## SiC (space group F-43m), In on Si's site at the C core of the Lomer edge dislocation, Burgers vector 1/2⟨110⟩, line along ⟨110⟩, glide plane (001), core structure: 5/7 ring, one defect per 12.3 Å of line
DFT-r2SCAN results
remark: this method missed its lab check in Si; the crystal between the cell's cores is strongly sheared
binding energy to the dislocation (positive = attractive) at a Fermi level 0.34 eV above the VBM: 2.61 eV
binding energy to the dislocation (positive = attractive) at a Fermi level 1.66 eV above the VBM: 2.61 eV

## ZrSiO4 (space group I41/amd), P on Si's site next to interstitial H, charge -1, spin 1/2, about C1 symmetry, nucleus: O with 1 Si at 1.61 Å and 2 Zr at 2.19 to 2.20 Å, 2.2 Å from the atom with the most spin
r2SCAN on HSE06 geometries results
remark: this charge is never the stable one; the sign means little, as η is near 1
¹⁷O quadrupole coupling constant: -2.63 MHz

## wz-CdS (P6_3mc) with I substituting on 6.25% of the S sites, 1.2×10²¹ cm⁻³, neutral dopant repeated periodically, cell clamped at the dopant-free r2SCAN+rVV10 lattice, SO coupling ignored
LAK on r2SCAN geometries results
remark: the same calculation in HSE06 missed its lab check
calculated change in Eg on adding as many electrons to the undoped host in jellium: -0.003 eV
blue shift of the absorption edge of the undoped host at the same electron concentration in jellium: 1.518 eV
Drude effective mass of the pure host with as many conduction electrons on a homogeneous positive background: 0.509 m₀
unscreened plasma energy ħω_p of the undoped host at the same electron density in jellium: 1.84 eV

## dual cation-doped m-HfO2 (P21/c) with Al on 3.12% and Sc on 3.12% of cation sites and charge-compensating vacancies on 1.56% of O sites, fully relaxed, single Hf30AlScO63 SQS
DFT (LDA) results
remark: not checked against measurements
orientationally averaged ε∞: 4.92

## Tm-substituted polar orthorhombic Hf0.5Zr0.5O2 with Tm on 12.5% of cation sites and 3.12% of the O sites vacant to compensate it, zero external stress, single Hf14Zr14Tm4O62 SQS cell, concerted ferroelectric switching by O migration across the cation layers via Pbcm
r2SCAN+rVV10 results
remark: 4f levels left out
cell volume per cation at the saddle point: 33.60 Å³
calculated band gap Eg (at the transition state): 3.7 eV

## wurtzite GaN (space group P6_3mc), Mn-vacancy pair (MnGa–VGa), charge -3, spin 2, about Cs symmetry, nucleus: Ga with 4 N at 1.85 to 1.99 Å, 3.11 Å from the atom with the most spin, mean of 2 alike
r2SCAN on HSE06 geometries results
remark: may be spin-contaminated; the isotropic part lacks core polarization; in a test radical the isotropic part was over 25% off the all-electron value
Fermi contact term for ⁶⁹Ga: 13.2 MHz
axial hyperfine coupling constant b of ⁶⁹Ga (with A∥ = a + 2b): 0.79 MHz

## H-terminated Ge(111) (one H per top Ge atom) with 6.4 H per nm² additionally adsorbed, removal of one surface atom as GeH3(g), surface unit cell of 1.25 nm²
rev-vdW-DF2//r2SCAN+rVV10 results
remark: not checked against measurements; a rebuilt layer, which a real surface needn't reach; an upper bound
minimum removal energy over the sites sampled, any ligands coming from the surface: 2.63 eV

## CaF2 (space group Fm-3m), interstitial Ar, with the pure elements as reservoirs
DFT-HSE06 results
remark: a lower state may be missing; not checked against measurements
formation energy ΔEf with the Fermi level at the center of the bandgap: 3.74 eV
most stable charge state with the Fermi level at midgap: 0.00 e
formation energy in the 0 charge state with the Fermi level at the valence band maximum: 3.74 eV

## amorphous Ga-Zn oxide (Ga:Zn = 1:2), Zn atom (with a share of the trapped electrons; neighbours O at 1.91, 2.05 and 2.31 Å; nearest metal Zn at 2.34 Å; 4.9 Å from the defect) at interstitial H (charge -1; as a hydroxyl; nearest metals Zn at 2.4 Å, Zn at 2.4 Å, Zn at 2.4 Å, Zn at 2.7 Å and Ga at 2.9 Å)
DFT-r2SCAN results
remark: not checked against measurements; a learned potential made the glass; it may ionize in a larger cell; metals trap two of the electrons, and in HSE06 such forms are almost never as stable as charge +1; includes a lasting rearrangement of the glass; without the cell's charged background, about 0.2 eV higher per unit of positive charge; with the core hole its sign may differ
Zn 1s binding energy shift without final-state effects, relative to the Zn average in the defect-free film: 0.27 eV
Zn 1s BE shift (initial state only, same atom, defective minus pristine): -0.60 eV

## bare anatase TiO2(101), surface Ti atom (bonded to 5 O, and to Cl of the adsorbate; 0.7 Å below the adsorbate-free surface's top heavy atom) beside reacted SiH2Cl2 (split into ClH2Si (on O and Ti) and Cl (on Ti)), coverage 0.86 per nm²
HSE06 ΔSCF on r2SCAN+rVV10 geometries results
remark: its lab check passed, but had no case like this; its calibration, in a metal, may not carry over; other products may be lower; less sure, as electrons probably drifted into a level that the hole pulls down; less sure for a transition metal in a compound
EB(Ti 2p3/2) (adsorbate-free surface E_vac = 0, calibrated to one experimental line): 463.82 eV

## beta-Ga2O3, S-S pair (SO–SO), charge +1, spin 1/2, on the O site with 3 Ga at a mean 1.91 Å and the O site with 3 Ga at a mean 1.91 Å, about Ci symmetry, nucleus: S with 3 Ga at 2.22 to 2.36 Å and 1 S at 2.44 Å, part of the defect and with the most spin, mean of 2 alike
DFT-HSE06 results
remark: this charge is never the stable one; the isotropic part lacks core polarization
isotropic ³³S hyperfine constant: 116 MHz
dipolar part T of the ³³S hyperfine tensor (A∥ = A_iso + 2T): 37.7 MHz

## beta-Si3N4 (0001) surface, 6.0 NH2/nm² + 6.0 NH/nm², reaction N-SiHCl2* + NH2 → N-SiCl2(NH2)* + H (ligand's substitution by a radical; following N-H* + SiHCl3 → N-SiHCl2* + HCl; the grafted Si is bonded to one NH of the surface), surface cell area 1.50 nm²
RPBE//r2SCAN+rVV10 results
remark: not checked against measurements
overall reaction energy, from separated reactants to separated products: -0.45 eV

## bixbyite In2O3 (space group Ia-3), Ag on In's site, on the In site with 6 O neighbours at a mean 2.18 Å, net spin 0 μB at charge +2 and 1 μB at charge +1
DD-r2SCAN results
remark: the host itself traps this carrier about as well
(+/2+) charge transition level above the VBM: 0.82 eV
(+/2+) charge transition level below the CBM: 2.70 eV

## MgZnSe2 (space group P-4m2), B on Se's site, an ordered alloy
DFT-HSE06 results
remark: this charge state isn't settled
shortest B–Se bond length, q = +3: 2.08 Å
B dopant offset from the lattice site at q = +3: 2.35 Å
shortest B–Zn bond length, q = 0: 2.08 Å
B dopant offset from the lattice site at q = 0: 0.40 Å
shortest B–Zn bond length, q = -2: 2.02 Å
B dopant offset from the lattice site at q = -2: 0.06 Å

## fluorinated m-HfO2(001) with 7.6 bridging F/nm², intact adsorbed CF4, areal coverage of 0.95 per square nanometer
r2SCAN on r2SCAN+rVV10 geometries results
remark: one of several forms of this termination; the surface is metastable, as it has a lower form
adsorption-induced vacuum level shift ΔE_vac (relative to the surface without adsorbate): -0.34 eV

## an extra Ni atom in amorphous Zn2SiO4, charge +3, Fermi level at mid-gap, mean over cells' lowest sites
PBEsol on r2SCAN geometries results
remark: not checked against measurements; a learned potential made the glass
E_sol (ref. bulk Ni): 1.50 eV
solution energy relative to a free Ni atom: -3.96 eV